Relaxed structures from a DFT study of perovskite SrZrO3 with 1 Sc for Zr and 1 Ta for Zr in 8 formula units; lowest arrangement found, stress-free

They can include metastable forms, forms that only their symmetry keeps from distorting, and reference structures, such as a clean host or a free molecule. Many lattices were held, and may come from another functional. Learned potentials proposed many of the starting structures, and made any amorphous part.

A crystal, started in the perovskite structure (ScSr8TaZr6O24), relaxed in PBEsol with the lattice free:
{"group": "P-1", "cell": {"a": 8.137, "b": 8.146, "c": 8.149, "alpha": 89.55, "beta": 89.96, "gamma": 89.99}, "sites": [["O", "2i", 0.0331, 0.0349, 0.2504], ["O", "2i", 0.0352, 0.7494, 0.0352], ["O", "2i", 0.0437, 0.5354, 0.7495], ["O", "2i", 0.044, 0.2504, 0.535], ["O", "2i", 0.2503, 0.5312, 0.4468], ["O", "2i", 0.2518, 0.9488, 0.5231], ["O", "2i", 0.2518, 0.4567, 0.0335], ["O", "2i", 0.2613, 0.025, 0.963], ["O", "2i", 0.4535, 0.2487, 0.5323], ["O", "2i", 0.4544, 0.5338, 0.7511], ["O", "2i", 0.4662, 0.7577, 0.0325], ["O", "2i", 0.4667, 0.0321, 0.2423], ["Sc", "1a", 0, 0, 0], ["Sr", "2i", 0.243, 0.7711, 0.2563], ["Sr", "2i", 0.2433, 0.7655, 0.7712], ["Sr", "2i", 0.2452, 0.259, 0.2675], ["Sr", "2i", 0.2457, 0.2662, 0.7657], ["Ta", "1d", 0.5, 0, 0], ["Zr", "1b", 0, 0, 0.5], ["Zr", "1c", 0, 0.5, 0], ["Zr", "1e", 0.5, 0.5, 0], ["Zr", "1f", 0.5, 0, 0.5], ["Zr", "1g", 0, 0.5, 0.5], ["Zr", "1h", 0.5, 0.5, 0.5]]}

A crystal, started in the perovskite structure (ScSr8TaZr6O24), relaxed in r2SCAN+rVV10 with the lattice free:
{"group": "P-1", "cell": {"a": 8.158, "b": 8.163, "c": 8.167, "alpha": 89.69, "beta": 89.95, "gamma": 89.98}, "sites": [["O", "2i", 0.0311, 0.034, 0.2503], ["O", "2i", 0.0329, 0.7495, 0.0345], ["O", "2i", 0.0427, 0.5347, 0.7495], ["O", "2i", 0.0431, 0.2504, 0.5341], ["O", "2i", 0.2504, 0.5313, 0.4484], ["O", "2i", 0.2519, 0.9504, 0.522], ["O", "2i", 0.2519, 0.4596, 0.034], ["O", "2i", 0.2616, 0.0242, 0.9658], ["O", "2i", 0.4545, 0.2486, 0.5318], ["O", "2i", 0.4554, 0.5333, 0.7512], ["O", "2i", 0.4681, 0.7582, 0.032], ["O", "2i", 0.4689, 0.0317, 0.2419], ["Sc", "1a", 0, 0, 0], ["Sr", "2i", 0.2431, 0.7695, 0.2551], ["Sr", "2i", 0.2434, 0.7649, 0.7695], ["Sr", "2i", 0.2452, 0.2579, 0.2655], ["Sr", "2i", 0.2455, 0.2641, 0.7652], ["Ta", "1d", 0.5, 0, 0], ["Zr", "1b", 0, 0, 0.5], ["Zr", "1c", 0, 0.5, 0], ["Zr", "1e", 0.5, 0.5, 0], ["Zr", "1f", 0.5, 0, 0.5], ["Zr", "1g", 0, 0.5, 0.5], ["Zr", "1h", 0.5, 0.5, 0.5]]}

A crystal, started in the perovskite structure (ScSr8TaZr6O24), relaxed in LDA with the lattice free:
{"group": "P-1", "cell": {"a": 8.064, "b": 8.077, "c": 8.082, "alpha": 89.5, "beta": 89.95, "gamma": 89.98}, "sites": [["O", "2i", 0.0343, 0.036, 0.25], ["O", "2i", 0.0365, 0.7498, 0.0362], ["O", "2i", 0.0454, 0.5365, 0.7495], ["O", "2i", 0.0457, 0.2503, 0.5361], ["O", "2i", 0.2503, 0.5317, 0.4442], ["O", "2i", 0.2517, 0.9465, 0.5235], ["O", "2i", 0.2517, 0.4547, 0.0343], ["O", "2i", 0.2606, 0.0256, 0.9619], ["O", "2i", 0.4517, 0.2487, 0.5341], ["O", "2i", 0.4527, 0.5356, 0.7511], ["O", "2i", 0.465, 0.7576, 0.0342], ["O", "2i", 0.4657, 0.0338, 0.2424], ["Sc", "1a", 0, 0, 0], ["Sr", "2i", 0.2431, 0.7726, 0.2568], ["Sr", "2i", 0.2431, 0.7667, 0.7727], ["Sr", "2i", 0.2454, 0.2596, 0.2689], ["Sr", "2i", 0.2456, 0.2674, 0.7669], ["Ta", "1d", 0.5, 0, 0], ["Zr", "1b", 0, 0, 0.5], ["Zr", "1c", 0, 0.5, 0], ["Zr", "1e", 0.5, 0.5, 0], ["Zr", "1f", 0.5, 0, 0.5], ["Zr", "1g", 0, 0.5, 0.5], ["Zr", "1h", 0.5, 0.5, 0.5]]}
